DFT (PBEsol) predicts that the band of the O-H stretch of OH bonded to Si (2 modes per cell) at the reacting site before the step O-H* + SiMe3(NMe2) → O-SiMe2(NMe2)* + CH4 on amorphous SiO2 with 4.1 OH per nm² (1.5 nm² cell) (remark: not checked against measurements; one small patch, and a learned potential made the glass) has an IR intensity per cell from the dynamic dipole normal to the surface of 67 km/mol.
DFT (PBEsol) predicts that the band of the scissor of NH2 bonded to Si (one mode per cell) at the reacting site after the step NH3(g) → NH2* + H* (at two bonded surface atoms (bare Si and bare Si)) on otherwise hydrogen-terminated Si(110) surface (cell area 1.3 nm²) (remark: not checked against measurements; the product may have lower forms; rough, from few k-points) has an integrated IR absorption intensity per cell, summed over both in-plane polarisations of 42 km/mol.
r2SCAN+rVV10 predicts that the band of the symmetric C-H stretch of CH3 bonded to Si (3 modes per cell) at the reacting site after the step O-H* + SiMe3(NMe2) → O-SiMe3* + HNMe2 on OH/H-terminated Ge(100)-(2×1) (one of each per dimer, all OH on the same side of the dimer row) (cell area 1.3 nm²) (remark: not checked against measurements; this method's intensities are noisy on Si and Ge, and weak ones by twofold or more; the product may have lower forms) has an IR intensity per cell from the dynamic dipole normal to the surface of 1.0 km/mol.
DFT (PBEsol) gives the band of the symmetric N-H stretch of hydrogen-bonded NH2 bonded to Hf and Si (one mode per cell) at the reacting site after the step N-H* + Hf(OMe)4 → N-Hf(OMe)3* + MeOH on β-Si3N4(0001) surface terminated with 6.0 NH2 and 6.0 NH per nm² (cell area 1.5 nm²) (remark: not checked against measurements; the product may have lower forms) an IR intensity per cell from the dynamic dipole normal to the surface of 4.6 km/mol.
rev-vdW-DF2 gives the band of the up-and-down vibration of H bonded to three Cu (one mode per cell) at the reacting site after the step EtSH → SEt* + H* (EtSH dissociates at a bond to H) on bare (111)-oriented Cu (cell area 0.9 nm²) (remark: not checked against measurements; the product may have lower forms) an IR intensity per cell from the dynamic dipole normal to the surface of 0.5 km/mol.